Calculated properties

Formula & Method & Remark & Result \\
\hline
crystalline Hf3TaC4 gate on amorphous HfSiO4, interfacial oxygen 7 nm⁻² & r²SCAN & a learned potential made the glass; this method failed its lab check & effective work function 3.974 eV \\
BP(110) deposited on CoF2(100) & r²SCAN+rVV10 with HSE06 band edges & - & valence offset (film less substrate) 2.45 eV; conduction offset (film less substrate) -0.57 eV \\
Sr/InGaAs2(110) Schottky contact & r²SCAN with HSE06 band edges & this method failed a lab check: a barrier's change between two contacts on one III–V crystal; this method failed a lab check: a barrier's change between two nitrides or other such compounds on Si or Ge & electron barrier -0.22 eV; hole barrier 0.74 eV \\
WB2 on ZnTe(110) & r²SCAN & - & interface energy 2.02 J/m² \\
film of amorphous Ta0.7Lu0.3O2.2 on GaN & r²SCAN with hybrid band edges & a learned potential made the glass & hole barrier 1.211 eV \\
W gate on amorphous HfSiO4 & r²SCAN with HSE06 band edges & a learned potential made the glass; doubtful & hole barrier 4.489 eV \\
Pnma LaYO3(100) on I4mm Pb2ZrTiO6(100) [perovskite (110)] & r²SCAN+rVV10 & - & shortest distance across 1.96 Å \\
film of amorphous CaO on Ge7Sn & dielectric-dependent PBE0 & a learned potential made the glass; this method failed its lab check & computed insulator gap 4.768 eV \\
YRh2/CdS(0001) Schottky contact & r²SCAN & - & interface energy -0.75 J/m² \\
rhombohedral Ga2O3(0001)/hexagonal Co(0001) junction & r²SCAN+rVV10 & this method missed its lab check & static permittivity of the film's bulk crystal along the normal 17.9; electronic permittivity of the film's bulk crystal along the normal 3.95 \\
LaS/InAs(100) Schottky contact & r²SCAN & - & interface energy 0.43 J/m² \\
film of amorphous Dy0.6In0.4O1.5 on 4H-SiC & r²SCAN with hybrid band edges & a learned potential made the glass; 4f levels left out & hole barrier 1.953 eV \\